| Crystal | Symmetry | System | Method | Remark | Result |
|---|---|---|---|---|---|
| the aqueous cleavage of the Si-O bond of SiF-O at a corner of the prism Si6O9, on the edge between its two triangles, whose other corners bear H (a cluster model of SiO2) by OH⁻ | - | 3 further explicit waters, etchant at 1 mol/L, associative path | r²SCAN-D4/SMD//B3LYP-D4 | this method missed its lab check | ΔG of the reactant complex vs. separated reactants (25 °C) 35.9 kJ mol⁻¹; Gibbs free energy of the first transition state (Si-O bond formation and H transfer) relative to the separated reactants at 25 °C 44.1 kJ mol⁻¹; ΔG of the adduct intermediate with respect to the separate reactants at 25 °C -45.5 kJ mol⁻¹; Gibbs energy at 25 °C of the second transition state, where the silicon–oxygen bond breaks, referenced to infinitely separated reactants -4.6 kJ mol⁻¹; Gibbs free energy of the product complex relative to the separated reactants at 25 °C -50.3 kJ mol⁻¹ |
| α-Al2O3(0001) surface without adsorbates | - | band of the C-H stretch of CH3 bonded to Si (the lower in wavenumber of 2 such; one mode per cell) at the reacting site after the step SiMe3Cl → SiMe3* + Cl*, A_cell = 1.4 nm² | DFT-PBEsol | not checked against measurements; other bonds also changed, which the equation doesn't show; the product may have lower forms; rough, from few k-points | in-plane IR intensity per cell (x + y) 74 km/mol |
| Ti2AlN | P63/mmc | F migration by the interstitial mechanism, in the slowest direction, along [001] | r²SCAN + harmonic transition-state theory | not checked against measurements; one saddle of the network is mostly a move of host atoms, with an assumed prefactor | common logarithm of the diffusion constant in m² s⁻¹ at 100 °C -76.5; common logarithm of the diffusion constant in m² s⁻¹ at 400 °C -44.8; common logarithm of the diffusion constant in m² s⁻¹ at 800 °C -30.1; activation energy for diffusion from the Arrhenius slope at 400 °C 5.27 eV; log₁₀[D₀/(m² s⁻¹)] at 400 °C -5.3 |
| cubic yttrium oxide | Ia-3 | Sb on the Y site (Sb_Y), at the Y site with 6 O neighbors (average distance 2.28 Å), spin moment 0 μB in the 0 charge state and 1 μB in the -1 charge state, with the 0 charge state in a metastable structure | DFT-HSE06 | one charge is never the lowest (negative U) | transition level ε(-/0) measured from the VBM 4.57 eV; transition level ε(-/0) measured down from the CBM 1.09 eV |
| gaseous NEtMe2 | - | name: ethyldimethylamine | binary-encounter-Bethe (BEB) theory on G0W0 levels//ωB97X-D3(BJ) | not checked against measurements | total ionization cross section at an incident electron energy of 70 eV 14.6 Å²; total ionization cross section at an incident electron energy of 100 eV 14.2 Å²; total ionization cross section at an incident electron energy of 200 eV 11.2 Å²; total ionization cross section at an incident electron energy of 500 eV 6.55 Å²; total ionization cross section at an incident electron energy of 1000 eV 3.96 Å² |
| adsorbed HI on IrAl(110) (mixed Al/Ir termination, I precoverage 4.9 nm⁻²) | - | lateral cell area: 1.02 nm² | RPBE//rev-vdW-DF2 | the same calculation in rev-vdW-DF2 missed its lab check on clean surfaces | E_ads (negative if bound) 0.23 eV; weakening of adsorption relative to the clean surface (positive if weaker) 0.33 eV |
| bixbyite indium oxide | Ia-3 | Se on the O site (Se_O), overall spin moment 1 μB when the defect charge is +5, 0 μB when it is +4 | HISS | it has rearranged away from the named sites; one charge is never the lowest (negative U); an unsure charge correction; such values missed their lab check | 0 K emission peak width (FWHM) for capture of a CBM electron by the +5 charge state 0.42 eV |
| gaseous GeMe3(OH) | - | name: hydroxytrimethylgermane | binary-encounter-Bethe (BEB) theory on G0W0 levels//ωB97X-D3(BJ) | not checked against measurements | total ionization cross section at an incident electron energy of 12 eV 0.330 Å²; total ionization cross section at an incident electron energy of 15 eV 1.67 Å²; total ionization cross section at an incident electron energy of 20 eV 5.20 Å²; total ionization cross section at an incident electron energy of 30 eV 10.2 Å²; total ionization cross section at an incident electron energy of 50 eV 14.2 Å²; total ionization cross section at an incident electron energy of 70 eV 15.0 Å² |
| Al(111) (clean surface) | - | N atom (bonded to 2 C and Si, and to Al of the surface) of intact adsorbed SiMe2(NMe2)2, coverage 0.91 × 10¹⁴ cm⁻² | r²SCAN+rVV10 | - | bond distance R(N–C) 1.49 Å; bond distance R(N–Si) 1.85 Å; distance from adsorbate N to the bonded surface Al atom 2.18 Å; vertical position with respect to the top non-H surface atom prior to adsorption 2.9 Å |
| wurtzite aluminum nitride | P6_3mc | Y–vacancy defect pair (Y_Al–V_Al), charge -2, spin 1/2, about Cs symmetry, nucleus: Y with 4 N at 2.17 to 2.26 Å, part of the defect, 4.51 Å from the atom with the most spin | DFT-HSE06 | the isotropic part lacks core polarization | ⁸⁹Y principal hyperfine coupling constant (smallest in magnitude) -0.39 MHz; intermediate-magnitude principal value of the ⁸⁹Y hyperfine tensor 0.70 MHz; ⁸⁹Y HFC principal value (largest in magnitude) 0.83 MHz |
| zinc-blende AlAs | F-43m | vacancy of As next to interstitial H, charge +2, C3v symmetry, local vibrational mode: the 3rd highest of 3, mostly of atoms other than the defect's H, in a phonon gap | DFT-r2SCAN | its lab check passed, but had no case like this | ν_harm 275 1/cm; harmonic vibrational frequency (64-site supercell, single k-point) 275 1/cm; harmonic vibrational frequency of the deuterated defect (H → D) 272 1/cm |
| 5-layer-thick WS2 nanosheet stacked as AbA BcB CaC AbA BcB | - | stacking written from the bottom layer up, anion sites capitalized | rev-vdW-DF2 | not checked against measurements; this method probably binds layers somewhat too strongly | interlayer E_bind (per interface) 22.55 meV/Å² |
| titanium monosilicide | Pnma | Ti randomly substituted for Si, Mott two-current model, 6.2 in every 100 lattice sites, equivalent to 12% of Si sites, spins initialized ferromagnetically, lattice vibrations neglected, direction-averaged | LDA + Kubo-Greenwood on PBEsol geometries | spin mixing could raise it; may be somewhat high, as the method gives the perfect crystal a resistivity too; the host has few or slow carriers, so it may be off severalfold; relaxed without spin | residual (zero-temperature) resistivity 169 μΩ-cm; ρ_res/c (c = defect concentration) 27 μΩ cm per % of sites |
| 4H-silicon carbide | - | Mg–F defect pair (Mg_Si–F_i), Si_h site, net magnetic moment 0 μB at q = -1 and 1 μB at q = -2, not the lowest-energy form but a metastable one at q = -1 | DFT-HSE06 | one charge is never the lowest (negative U) | mass-weighted atomic displacement between the relaxed -1 and -2 charge states 9.11 amu^½ Å; largest single-atom relaxation between charge states -1 and -2 1.91 Å |
| InMe3 adsorbed on bare β-Si3N4(10-10) | - | coverage 0.76 per nm², reacted: split into InCH3 (on N) and 2 × CH3 (on Si), 2 In-C bonds opened | ωB97M-V//r²SCAN+rVV10 | not checked against measurements | reaction energy for chemisorption from the gas, with reaction at the surface (negative = exothermic) -7.44 eV |
| bare Pt(111) | - | surface Pt atom (bonded to 9 Pt, and to C of the adsorbate; 0.2 Å above the adsorbate-free surface's top heavy atom; one of 2 alike) beside reacted GaMe3 (split into CH3Ga (on Pt) and 2 × CH3 (on Pt)), coverage 0.94 per nm² | PBEsol ΔSCF on r²SCAN+rVV10 geometries | its lab check passed, but had no case like this; other products may be lower | Pt 4f7/2 core-level binding energy (CLBE, Fermi-level reference, aligned to one measured peak) 71.40 eV; Pt 4f7/2 BE shift from the substrate signal 0.34 eV |
| monoclinic HfO2 (-111) surface after fluorination (18.3 × 10¹⁴ F atoms/cm²) | - | Cl atom (bonded to Ta, and to Hf of the surface) of intact adsorbed TaCl5, coverage 0.76 × 10¹⁴ cm⁻² | PBEsol ΔSCF on r²SCAN+rVV10 geometries | its lab check passed, but had no case like this; the surface is metastable, as it has a lower form; partly dissociated, with a bond stretched by over 18%; a bond of the surface opens | binding energy Eb of the chlorine 2p3/2 level with respect to the vacuum level of the surface without adsorbates (calibrated to one measured line) 206.07 eV |
| tantalum nitride | P-6m2 | vacancy-mediated Cd diffusion, Ta-substitutional, in a pair with V_Ta, rich limits at Δμi = 0 or zero vacancy formation energy, whichever is reached first, without other compounds | DFT-r2SCAN | this method missed its lab check; diffusion in real samples may be far faster | Q with thermal equilibrium vacancies (Ta-rich limit) 6.59 eV; Q with thermal equilibrium vacancies (N-rich limit) 3.94 eV |
| a-InGaO (In:Ga = 1:2) | - | O atom (bonded to 2 In and 1 Ga; 2.48 Å from the defect) at interstitial H (charge -1; as H on metal; nearest metals Ga at 1.6 Å, In at 1.9 Å, Ga at 2.9 Å, Ga at 3.3 Å and In at 3.6 Å) | DFT-r2SCAN | such values missed their lab check; a learned potential made the glass; usually not the lowest form at this charge | ¹⁷O quadrupolar coupling constant C_Q 5.95 MHz; EFG tensor asymmetry 0.59 |
| zinc-blende ZnS | F-43m | Al on Zn's site next to interstitial H, in its lowest form at each charge | DFT-HSE06 | the pair may not be bound; not checked against measurements | lowest diagonal component of the elastic dipole tensor in its principal axes, for charge state +2 and a Fermi level at the valence band edge (positive if it swells the crystal) 7.4 eV; P2 (principal elastic dipole components ordered P1 ≤ P2 ≤ P3, positive = expansive), q = +2, EF = E_VBM 8.0 eV; largest principal value of the elastic dipole tensor in charge state +2 with the Fermi level at the VBM (positive for lattice expansion) 10.8 eV |
| vanadium nitride | P-6m2 | migration of the Ge interstitial | optB86b-vdW on r²SCAN geometries | not checked against measurements | migration barrier in all three dimensions 1.53 eV; solution energy at the highest saddle point, relative to bulk Ge 13.13 eV; relative energy of the true interstitial configuration, referenced to the most stable configuration with the atom on a host site 0.28 eV; diffusion barrier between interstitial sites, excluding paths that rest on a host atom's site 1.26 eV |
| Si2Cl6 adsorbed on bare wurtzite ZnO(10-10) | - | coverage 0.75 per nm², intact | r²SCAN+rVV10 | not checked against measurements; at best metastable, as a reacted form is lower in r2SCAN+rVV10 | adsorption energy E_ads (negative = exothermic) -2.27 eV |
| unmodified gold (111) | - | ordered monolayer of the carboxylic acid C7H6O2 (R-COOH → RCOO* + ½ H2, R = phenyl), surface density 3.92 molecules per nm², 2 in each cell | optB88-vdW on rev-vdW-DF2 geometries | not checked against measurements; without the herringbone reconstruction | reaction energy per molecule relative to the uncoated surface and gas-phase molecules (negative = favorable) -0.17 eV |
| rhombohedral yttrium oxyfluoride | R-3m | C on the Y site (C_Y) | r²SCAN with HSE06 band edges | an unsure finite-size correction; the host's gap may be too narrow; this method missed its lab check | transition level ε(4-/3-) measured from the VBM 5.50 eV; transition level ε(4-/3-) measured down from the CBM 1.14 eV |
| a Si vacancy near the interface of SiO2 on relaxed Si0.5Ge0.5(001) | - | 3.3 Å into the Si0.5Ge0.5 from interface 2, at a site bonded to 2 Ge + 2 Si | DFT-HSE06 | one site in one model; shallow levels aren't counted; a nearby site is lower; a lower state of another sort isn't counted; includes a wider rearrangement of the stack | stable charge state q at EF = EV (Si0.5Ge0.5) 0.00 e; q(EF = E_CBM), Si0.5Ge0.5 -2 e |
| a-SiO2 (4.1 OH/nm²) | - | gain peak (mostly the Si-O stretch of OH bonded to Si) in the infrared difference spectrum (after less before, reacting groups only, field normal to the surface, 20 cm-1 line width) of the step (O)2Hf(NEtMe)2* + H2O → (O)2Hf(NEtMe)(OH)* + HNEtMe (earlier: Hf(NEtMe)4 binds at O-H and loses NEtMe as HNEtMe, then the grafted group loses NEtMe as HNEtMe to another O-H), A_cell = 1.5 nm² | r²SCAN+rVV10 | not checked against measurements; one small patch, and a learned potential made the glass; the product may have lower forms | integrated absorption intensity A gained per cell, as for one IR line of equal height 35 km/mol |
| reaction SiH4* + I* -> SiH3* + HI* on silicon-terminated NbSi2(10-12) precovered with 5.2 I/nm² | - | lateral cell area: 1.53 nm² | r²SCAN+rVV10//rev-vdW-DF2 | the same calculation in rev-vdW-DF2 missed its lab check on clean surfaces' barriers; the layer rearranges into a higher form than its reference, and a lower one may exist; the barrier may be too high, as the path starts above the reactants' lowest state | energy barrier measured from the isolated adsorbed reactants 2.47 eV |
| bare RuAl(110) surface | - | C atom (bonded to H and 2 C) of intact adsorbed NiCp2, coverage 1.00 × 10¹⁴ cm⁻² | r²SCAN ΔSCF on r²SCAN+rVV10 geometries | its lab check passed, but had no case like this; partly dissociated, with a bond stretched by over 18% | C 1s core-level binding energy (CLBE, Fermi-level reference, aligned to one measured peak) 283.54 eV |
| a 4-layer stack of MoSi2N4 in AbBcBbA CaAbAaC AbBcBbA BcCaCcB stacking | - | sites lettered from the bottom, anions in capitals | rev-vdW-DF2 | not checked against measurements | lattice constant a (taken from the isolated layer and kept fixed) 2.903 Å; out-of-plane potential difference (top minus bottom, in vacuum) 137.2 mV; 2D electric polarization along the upward surface normal 1.215 pC/m |
| amorphous In-Ga-Zn-O (In:Ga:Zn = 2:3:1) | - | In atom (bonded to 5 O; to 6 O without the defect; 2.36 Å from the defect) at an O vacancy (charge +2; the missing O was bonded to 4 In; nearest metals In at 2.0 Å, In at 2.3 Å, In at 2.3 Å, In at 2.4 Å and Ga at 3.8 Å) | DFT-r2SCAN | not checked against measurements; a learned potential made the glass; includes a lasting rearrangement of the glass; without the cell's charged background, about 0.2 eV higher per unit of positive charge; with the core hole its sign may differ | initial-state chemical shift of the In 1s binding energy from its mean in the defect-free film 0.13 eV; In 1s binding energy shift without final-state effects, relative to the same atom in the absence of the defect -0.02 eV |
| fluorinated anatase TiO2(101), with 10.3 F per nm² | - | reaction Ti(Me2amd)2* + F* + H(Me2amd)(g) → Ti(Me2amd)3* + HF(g) (Me2amd = N,N'-dimethylacetamidinate) at a top Ti atom (originally bonded to 4 O and 2 F), A = 1.16 nm² per surface cell | HSE06-D3(BJ)//r²SCAN+rVV10 | not checked against measurements; a state may be metastable; crowded by its periodic images | reaction energy of the ligand's uptake 1.21 eV |
| bare TiN(100) surface | - | ordered monolayer of the alcohol C4H10O (R-OH → RO* + ½ H2, R = butyl), surface density 3.2 molecules per nm², 2 in each cell | optB88-vdW on rev-vdW-DF2 geometries | not checked against measurements; noisy by about 0.05 eV | φ (uncoated substrate) 3.19 eV |